{"formula": "ZrSe5", "sg": "Cmcm", "xc": "PET-OMAD-S+D3(BJ) (machine-learned potential)", "arithmetic mean of the Voigt and Reuss shear moduli [GPa]": 17.94, "E_VRH [GPa]": 46.50, "ν_H": 0.296}
{"formula": "BaTl2O2", "sg": "R-3m", "xc": "SevenNet-0+D3(BJ) (machine-learned potential)", "arithmetic mean of the Voigt and Reuss shear moduli [GPa]": 6.85, "E_VRH [GPa]": 19.22, "ν_H": 0.402}
{"formula": "ordered InP0.5Sb0.5", "sg": "I-42d", "xc": "PET-OMat-S (machine-learned potential)", "arithmetic mean of the Voigt and Reuss shear moduli [GPa]": 24.53, "E_VRH [GPa]": 62.48, "elastic constant C11 [GPa]": 68.31, "elastic constant C12 [GPa]": 34.98, "elastic constant C13 [GPa]": 35.49, "elastic constant C33 [GPa]": 65.38}
{"formula": "SrCa3Hf4Sb8", "sg": "R-3m", "xc": "PET-OMat-S (machine-learned potential)", "arithmetic mean of the Voigt and Reuss shear moduli [GPa]": 26.78, "E_VRH [GPa]": 69.31, "elastic constant C11 [GPa]": 89.13, "elastic constant C12 [GPa]": 31.80, "elastic constant C13 [GPa]": 46.47, "elastic constant C33 [GPa]": 77.41}
{"formula": "Rb2TiBr2Cl4", "sg": "I4/mmm", "xc": "DFT-HSE06", "arithmetic mean of the Voigt and Reuss shear moduli [GPa]": 5.71, "E_VRH [GPa]": 14.59, "formation energy referenced to the Fm-3m phases of Rb2TiBr6 and Rb2TiCl6 [meV per atom]": 1.819, "ν_H": 0.279, "longitudinal wave velocity of the polycrystalline aggregate [km/s]": 2.442, "transverse sound velocity v_t of the polycrystalline aggregate [km/s]": 1.352}
{"formula": "Zr4AgZn", "sg": "P4/mmm", "xc": "MACE-MPA-0 (machine-learned potential)", "arithmetic mean of the Voigt and Reuss shear moduli [GPa]": 33.50, "E_VRH [GPa]": 90.47, "elastic constant C11 [GPa]": 145.0, "elastic constant C12 [GPa]": 63.60, "elastic constant C13 [GPa]": 94.81, "elastic constant C33 [GPa]": 109.6}
{"formula": "Sr3Pt4Ge2", "sg": "C2/m", "xc": "PET-MAD-S 1.6 (machine-learned potential)", "arithmetic mean of the Voigt and Reuss shear moduli [GPa]": 22.35, "E_VRH [GPa]": 60.53, "ν_H": 0.354, "longitudinal wave velocity of the polycrystalline aggregate [km/s]": 3.246, "transverse sound velocity v_t of the polycrystalline aggregate [km/s]": 1.544, "θ_D from the mean sound velocity [K]": 180.8}
{"formula": "VCrRuGa", "sg": "F-43m", "xc": "PET-OMat-S (machine-learned potential)", "arithmetic mean of the Voigt and Reuss shear moduli [GPa]": 83.23, "E_VRH [GPa]": 215.1, "elastic constant C11 [GPa]": 246.7, "elastic constant C12 [GPa]": 135.2, "elastic constant C44 [GPa]": 108.9, "ν_H": 0.292}
{"formula": "zirconium disilicide (ZrSi2)", "sg": "P21/m", "xc": "SevenNet-l3i5 (machine-learned potential)", "arithmetic mean of the Voigt and Reuss shear moduli [GPa]": 68.98, "E_VRH [GPa]": 175.3, "ν_H": 0.271, "longitudinal wave velocity of the polycrystalline aggregate [km/s]": 6.737, "transverse sound velocity v_t of the polycrystalline aggregate [km/s]": 3.776, "θ_D from the mean sound velocity [K]": 487.9, "measured": "ZrSi2 (Cmcm): Young's modulus 234.8 GPa (ceramic, 293 K, hot pressed, grain size 20-30 um), Poisson's ratio 0.22, Debye temperature 678 K"}
{"formula": "CoPd8", "sg": "I4/mmm", "xc": "MACE-MPA-0 (machine-learned potential)", "arithmetic mean of the Voigt and Reuss shear moduli [GPa]": 56.02, "E_VRH [GPa]": 149.8, "elastic constant C11 [GPa]": 246.7, "elastic constant C12 [GPa]": 77.86, "elastic constant C13 [GPa]": 135.5, "elastic constant C33 [GPa]": 190.0}
{"formula": "LuNiIn2", "sg": "Cmcm", "xc": "MACE-MPA-0 (machine-learned potential)", "arithmetic mean of the Voigt and Reuss shear moduli [GPa]": 30.37, "E_VRH [GPa]": 80.59, "ω_max(Γ) of the simulation cell [cm-1]": 177.9, "ν_H": 0.327, "longitudinal wave velocity of the polycrystalline aggregate [km/s]": 3.515, "transverse sound velocity v_t of the polycrystalline aggregate [km/s]": 1.782}
{"formula": "Ag3AlGa2S6", "sg": "P31m", "xc": "DFT-PBEsol", "arithmetic mean of the Voigt and Reuss shear moduli [GPa]": 30.42, "E_VRH [GPa]": 81.66, "ω_max(Γ) of the simulation cell [cm-1]": 396.6, "formation energy referenced to the P3m1 phases of AgAlS2 and AgGaS2 [meV per atom]": 1.551, "ν_H": 0.342, "longitudinal wave velocity of the polycrystalline aggregate [km/s]": 4.958}
{"formula": "NiCu3Al2", "sg": "P3m1", "xc": "MACE-MPA-0 (machine-learned potential)", "arithmetic mean of the Voigt and Reuss shear moduli [GPa]": 43.43, "E_VRH [GPa]": 116.3, "elastic constant C11 [GPa]": 176.6, "elastic constant C12 [GPa]": 97.20, "elastic constant C13 [GPa]": 82.18, "elastic constant C33 [GPa]": 206.7}
{"formula": "NiAgCu2", "sg": "R3m", "xc": "EAM (force field)", "arithmetic mean of the Voigt and Reuss shear moduli [GPa]": 30.93, "E_VRH [GPa]": 85.31, "elastic constant C11 [GPa]": 155.8, "elastic constant C12 [GPa]": 89.52, "elastic constant C13 [GPa]": 88.27, "elastic constant C33 [GPa]": 231.0}
{"formula": "La4FeRuRh2Ge8", "sg": "Cm", "xc": "PET-OMat-S (machine-learned potential)", "arithmetic mean of the Voigt and Reuss shear moduli [GPa]": 41.90, "E_VRH [GPa]": 108.8, "ω_max(Γ) of the simulation cell [cm-1]": 272.1, "formation energy referenced to the Amm2 phases of La2FeRhGe4 and La2RuRhGe4 [meV per atom]": -1.775, "ν_H": 0.298, "longitudinal wave velocity of the polycrystalline aggregate [km/s]": 4.379}
{"formula": "HfCo6Ga5", "sg": "Cmmm", "xc": "PET-OMat-S (machine-learned potential)", "arithmetic mean of the Voigt and Reuss shear moduli [GPa]": 45.78, "E_VRH [GPa]": 125.7, "ν_H": 0.373, "longitudinal wave velocity of the polycrystalline aggregate [km/s]": 4.827, "transverse sound velocity v_t of the polycrystalline aggregate [km/s]": 2.173, "θ_D from the mean sound velocity [K]": 313.8}
{"formula": "Ag2Cu7", "sg": "I4/mmm", "xc": "MACE-MPA-0 (machine-learned potential)", "arithmetic mean of the Voigt and Reuss shear moduli [GPa]": 35.32, "E_VRH [GPa]": 96.13, "elastic constant C11 [GPa]": 169.1, "elastic constant C12 [GPa]": 69.65, "elastic constant C13 [GPa]": 108.5, "elastic constant C33 [GPa]": 124.6}
{"formula": "Mn2Fe5Co", "sg": "I4mm", "xc": "PET-OMat-S (machine-learned potential)", "arithmetic mean of the Voigt and Reuss shear moduli [GPa]": 86.32, "E_VRH [GPa]": 219.3, "elastic constant C11 [GPa]": 293.7, "elastic constant C12 [GPa]": 62.95, "elastic constant C13 [GPa]": 121.2, "elastic constant C33 [GPa]": 234.3}
{"formula": "Hf3Ti2TaN6", "sg": "C2/m", "xc": "PET-MAD-S 1.6 (machine-learned potential)", "arithmetic mean of the Voigt and Reuss shear moduli [GPa]": 126.4, "E_VRH [GPa]": 322.3, "ν_H": 0.275, "longitudinal wave velocity of the polycrystalline aggregate [km/s]": 5.947, "transverse sound velocity v_t of the polycrystalline aggregate [km/s]": 3.313, "θ_D from the mean sound velocity [K]": 497.3}
{"formula": "LaIr2GeSi", "sg": "I4mm", "xc": "PET-OMAD-S (machine-learned potential)", "arithmetic mean of the Voigt and Reuss shear moduli [GPa]": 92.58, "E_VRH [GPa]": 229.8, "elastic constant C11 [GPa]": 275.7, "elastic constant C12 [GPa]": 117.7, "elastic constant C13 [GPa]": 87.22, "elastic constant C33 [GPa]": 213.1}
{"formula": "TaAt4", "sg": "C2/m", "xc": "PET-MAD-S 1.6+D3(BJ) (machine-learned potential)", "arithmetic mean of the Voigt and Reuss shear moduli [GPa]": 6.35, "E_VRH [GPa]": 16.35, "ν_H": 0.288}
{"formula": "CdHgZnSe3", "sg": "Cm", "xc": "DFT-PBEsol", "arithmetic mean of the Voigt and Reuss shear moduli [GPa]": 18.26, "E_VRH [GPa]": 49.37, "ν_H": 0.352, "longitudinal wave velocity of the polycrystalline aggregate [km/s]": 3.508, "transverse sound velocity v_t of the polycrystalline aggregate [km/s]": 1.678, "θ_D from the mean sound velocity [K]": 189.0}
{"formula": "AuAg4In", "sg": "P3m1", "xc": "PET-OMat-S (machine-learned potential)", "arithmetic mean of the Voigt and Reuss shear moduli [GPa]": 22.80, "E_VRH [GPa]": 62.43, "elastic constant C11 [GPa]": 101.6, "elastic constant C12 [GPa]": 67.58, "elastic constant C13 [GPa]": 62.59, "elastic constant C33 [GPa]": 128.5}
{"formula": "Co10NiPtAl4", "sg": "Imm2", "xc": "EAM (force field)", "arithmetic mean of the Voigt and Reuss shear moduli [GPa]": 43.82, "E_VRH [GPa]": 119.7, "ω_max(Γ) of the simulation cell [cm-1]": 336.0, "formation energy referenced to the Amm2 phases of Co5NiAl2 and Co5PtAl2 [meV per atom]": -0.789, "ν_H": 0.366, "longitudinal wave velocity of the polycrystalline aggregate [km/s]": 5.106}